First-principles data

Task: estimate the PBEsol result for SrPt3Ga4 in #123.
Answer: phonon-limited resistivity at 300 K 19.1 μΩ cm

Q: What does HSE06 give for Sc2AsTe in #194 (remark: doubtful: it includes the strain energy of another functional's geometry)?
A: The energy of formation is -1.55 eV/atom.